Computed values

HISS gives Lu incorporated on the Sc sublattice (site 3 of 3) in Sc₅AsTe₅ (#12) (1 out of 20) a density of states within about 0.4 eV of the Fermi level of 0.298 states/eV per atom.
HSE06 hybrid DFT gives Ti₂In (#194) a density of states within about 0.4 eV of the Fermi level of 0.746 states/eV per atom.
HSE06 hybrid DFT predicts that a neutral missing Zr atom in ordered ZrIn₀.₅Al₀.₅ (#123) (32-atom supercell) (remark: doubtful: the average over energy may be far from the value at the Fermi level itself, and can even change the other way) has a density of states within about 0.4 eV of the Fermi level of 0.492 states/eV per atom.
PBEsol+SOC predicts that Fe incorporated on the Pt sublattice (13-fold site) in Mg₅Pt₆Al (#71) (1 out of 12) has a density of states within about 0.4 eV of the Fermi level of 0.338 states/eV per atom, a net spin moment of the cell of 2.132 μB, a largest spin moment on one atom of 2.407 μB and a largest orbital moment on one atom, in size of 0.106 μB.
r2SCAN meta-GGA predicts that Au incorporated on the Pd sublattice (site 1 of 3) in ordered LaPd₂As₁.₅P₀.₅ (#115) (1 out of 16) has a density of states within about 0.4 eV of the Fermi level of 0.348 states/eV per atom.
MN12-L predicts that Al incorporated on the Pt sublattice in Cr3Si-type V₃Pt (25% Al-doped) has a density of states within about 0.4 eV of the Fermi level of 0.921 states/eV per atom.
DFT (PBEsol) predicts that distrontium iridium tetroxide (#139) has a density of states within about 0.4 eV of the Fermi level of 0.437 states/eV per atom.
EV93 predicts that a neutral Si vacancy (5-fold site) in CaCu4Si3 (P4/mmm) (32-atom cell) has a density of states within about 0.4 eV of the Fermi level of 0.353 states/eV per atom.
HSE06 hybrid DFT predicts that Mn incorporated on the Mo sublattice (site 6 of 7) in Nb₃Mo₁₃ (#38) (1 out of 26) has a density of states within about 0.4 eV of the Fermi level of 0.426 states/eV per atom.
DFT (PBEsol) gives a neutral missing Y atom (next to 12 Ni, 1 Pt and 3 Y) in Y₃PtNi₈ (#8) (36-atom supercell) (remark: doubtful: it relaxed to a cell whose proportions differ from the given one's by over 8%) a density of states within about 0.4 eV of the Fermi level of 1.137 states/eV per atom.
r2SCAN+D3(BJ)-ATM gives Se incorporated on the P sublattice in La₈As₃P₃N (#166) (1 out of 6) a density of states within about 0.4 eV of the Fermi level of 0.563 states/eV per atom.
HISS gives a neutral Pd-on-In antisite in YPd₉In₂ (#123) (24-atom supercell) a density of states within about 0.4 eV of the Fermi level of 0.434 states/eV per atom.
r2SCAN meta-GGA gives Sr2PtZn7 (C222) (remark: doubtful) a density of states within about 0.4 eV of the Fermi level of 0.419 states/eV per atom.
r2SCAN meta-GGA gives vanadium(III) oxide (#148) (remark: doubtful: it relaxed to a cell whose proportions differ from the given one's by over 8%) a density of states within about 0.4 eV of the Fermi level of 0.446 states/eV per atom, a spin polarisation near the Fermi level of 99.57 % and a largest spin moment on one atom of 1.811 μB. When V2O3 (monoclinic, C2/c) is measured, the ordered moment is 1.2 μB (for V, low-temperature insulating phase).
DFT (PBEsol) predicts that vanadium incorporated on the Ga sublattice in MnGaGe (#129) (1 out of 8) (remark: doubtful) has a density of states within about 0.4 eV of the Fermi level of 0.529 states/eV per atom, a spin polarisation near the Fermi level of -34.18 %, a net spin moment of the cell of 11.33 μB and a largest spin moment on one atom of 1.994 μB.
rev-vdW-DF2 predicts that a neutral missing Se atom (site 1 of 4) in W₃SnS₄Se₄ (#6) (24-atom supercell) has a density of states within about 0.4 eV of the Fermi level of 0.194 states/eV per atom.